DFT results

compound  symmetry  method  remark  result
In2Sn  C2/m  PBEsol  without LO-TO splitting  highest phonon wavenumber at q = 0 (without LO–TO splitting) 112 cm-1
Ta2NiAl3  P63/mmc  HSE06  -  atomic volume 15 A^3/atom